Simulation summary

Q: What does r²SCAN+rVV10 give for a pseudomorphic Ni film on Cu(110) (remark: this method missed its lab check on wetting)?
A: The energy cost per film atom of growing monolayer 1 from strain-free bulk metal (negative when wetting is favoured) is 0.54 eV, the layer-resolved formation energy per atom, ML 2, relative to unstrained bulk metal is -0.12 eV, the layer-resolved formation energy per atom, ML 3, relative to unstrained bulk metal is 0.09 eV, the Δγ = (EML/sub − E_sub − N E_bulk)/A is 0.97 J/m2, the binding energy per atom of the first monolayer relative to free atoms (positive = bound) is 4.31 eV and the energy per film atom to move the first monolayer from on top of the substrate to just below its top layer is -0.32 eV.

Q: What does rev-vdW-DF2 give for a pseudomorphic Os overlayer on TiN(111) with a complete O layer occupying the next N lattice sites (remark: the same calculation in r2SCAN+rVV10 missed its lab check on wetting; an idealized termination)?
A: The energy cost per film atom of growing monolayer 1 from strain-free bulk metal (negative when wetting is favoured) is 3.42 eV, the layer-resolved formation energy per atom, ML 2, relative to unstrained bulk metal is -0.49 eV, the layer-resolved formation energy per atom, ML 3, relative to unstrained bulk metal is 0.27 eV, the Δγ = (EML/sub − E_sub − N E_bulk)/A is 7.09 J/m2 and the binding energy per atom of the first monolayer relative to free atoms (positive = bound) is 5.29 eV.

Task: estimate the r²SCAN+rVV10 result for a coherent epitaxial Re layer on clean c-TaN(100) (remark: this method missed its lab check on wetting; depends on the slab's thickness, as the crystal is unstable; includes a change of the substrate itself; a soft, vacancy-free slab, unlike the real crystal; the slab's layers can slide, which moves energies by 0.2 eV).
Answer: energy cost per film atom of growing monolayer 1 from strain-free bulk metal (negative when wetting is favoured) 1.73 eV, Δγ = (EML/sub − E_sub − N E_bulk)/A 2.89 J/m2 and binding energy per atom of the first monolayer relative to free atoms (positive = bound) 6.22 eV

Q: What does rev-vdW-DF2 give for a pseudomorphic Al film on Mg(0001) (remark: the same calculation in r2SCAN+rVV10 missed its lab check on wetting)?
A: The energy cost per film atom of growing monolayer 1 from strain-free bulk metal (negative when wetting is favoured) is 0.36 eV, the layer-resolved formation energy per atom, ML 2, relative to unstrained bulk metal is 0.09 eV, the layer-resolved formation energy per atom, ML 3, relative to unstrained bulk metal is 0.08 eV, the Δγ = (EML/sub − E_sub − N E_bulk)/A is 0.65 J/m2, the binding energy per atom of the first monolayer relative to free atoms (positive = bound) is 2.99 eV and the energy per film atom to move the first monolayer from on top of the substrate to just below its top layer is -0.24 eV.